First-principles data

- wurtzite AlN (P63mc), Sc on Al's site next to interstitial N, charge +2, spin 1/2, about Cs symmetry, nucleus: N with 1 N at 1.18 Å, 1 Al at 1.93 Å and 1 Sc at 2.34 Å, part of the defect and with the most spin, mean of 2 alike: HSE06 smallest-magnitude principal value of the ¹⁴N hyperfine tensor -7.76 MHz, ¹⁴N HFC principal value Aii (second largest in magnitude) -7.91 MHz, principal ¹⁴N hyperfine coupling constant of largest magnitude 61.8 MHz, core-polarization contribution to the ¹⁴N isotropic hyperfine coupling constant -22.3 MHz